DFT results

Cu2ZnSnSe4 (space group I-42m), Bi substituting for Cu, 1 in 10 | r2SCAN+SOC (remark: doubtful) | substitution energy 2.26 eV
paramelaconite (Cu4O3), substitutional Li on the Cu site (4-fold site), 1 of 16 replaced | r2SCAN | substitution energy -2.00 eV
Hf4Pt3Au (space group Pm), Ni substituting for Au, 1 in 4 | PET-OMat-S (machine-learned potential) | substitution energy -0.06 eV
RaHN (space group I4mm), substitutional C on the N site, 1 of 8 replaced | r2SCAN | substitution energy 3.33 eV
GaAuSe2 (space group P42/m), substitutional P on the Se site, 1 of 16 replaced | HSE06 | substitution energy 1.84 eV
GaNiPt2 (space group P4/mmm), substitutional Al on the Ga site, 1 of 8 replaced | MACE-MPA-0 (machine-learned potential) | substitution energy -0.96 eV
Zn3PBrI2 (space group Pm), substitutional Se on the P site, 1 of 4 replaced | LDA | substitution energy 0.67 eV
Sc3S4 (space group P-1), substitutional Cl on the S site (4-fold site), 1 of 16 replaced | LDA (remark: doubtful: it includes the strain energy of another functional's geometry) | substitution energy -0.03 eV
ordered Rb0.5K0.5SnBi (space group P3m1), substitutional Te on the Bi site (site 2 of 2), 1 of 8 replaced | HSE06 (remark: doubtful) | substitution energy -0.18 eV
In3Al2P5 (space group C2/m), Si substituting for Al, 1 in 6 | HSE06 (remark: doubtful: it includes the strain energy of another functional's geometry) | substitution energy 0.28 eV
IrBa6O2 (space group C2/m), substitutional Ca on the Ba site (next to 3 O), 1 of 18 replaced | PET-OMat-S (machine-learned potential) | substitution energy -0.18 eV
Ba2SrMgO (space group P4/mmm), Ca substituting for Ba, 1 in 12 | HSE06 | substitution energy -0.08 eV
Y6Sb2As3Te (space group P-1), substitutional W on the Sb site, 1 of 6 replaced | optB88-vdW (remark: doubtful: it includes the strain energy of another functional's geometry) | substitution energy 6.79 eV
Au5Sr4Ge3 (space group Cm), substitutional In on the Au site (site 4 of 5), 1 of 15 replaced | SOGGA (remark: doubtful: it includes the strain energy of another functional's geometry) | substitution energy 0.29 eV
Al3Ni (space group Pnma), substitutional Pt on the Ni site, 1 of 8 replaced | r2SCAN | substitution energy -1.03 eV
PtPdNi2Si2 (space group P4mm), Co substituting for Ni, 1 in 8 | SevenNet-l3i5 (machine-learned potential) | substitution energy 0.04 eV